Simulation summary

1. GaSb (gallium(III) antimonide) (F-43m), antimony recoil atom, E_PKA = 13.1 eV, single run, coordination 4 Ga, 144-atom box, 0 K, recoil angle ≈3° to [100] and 52° to a PKA-to-neighbor bond vector, impact parameter b = 2.0 Å for Ga 4.7 Å ahead: r2SCAN molecular dynamics PKA displacement magnitude Δr(t = 76.92 fs) 2.68 Å, PKA displacement magnitude Δr(t = 119.6 fs) 3.54 Å, PKA displacement magnitude Δr(t = 172.1 fs) 3.93 Å, PKA displacement magnitude Δr(t = 254.6 fs) 4.12 Å, PKA displacement magnitude Δr(t = 382.1 fs) 3.92 Å, PKA displacement magnitude Δr(t = 574.06 fs) 1.78 Å
2. BN (boron nitride), boron recoil atom, hexagonal BN structure, bonded to 3 N, 192-atom cell at 0 K, at r2SCAN+rVV10's lattice, kicked about 3° off [11-20], 33° from pointing at a bonded neighbour, on a line that passes 0.1 Å from the B atom 2.5 Å ahead, one trajectory after a recoil of 81 eV: r2SCAN molecular dynamics PKA displacement magnitude Δr(t = 22.48 fs) 1.75 Å, PKA displacement magnitude Δr(t = 34.98 fs) 1.32 Å, PKA displacement magnitude Δr(t = 51.52 fs) 0.74 Å, PKA displacement magnitude Δr(t = 76.46 fs) 0.62 Å, PKA displacement magnitude Δr(t = 114.05 fs) 0.56 Å, PKA displacement magnitude Δr(t = 170.71 fs) 0.34 Å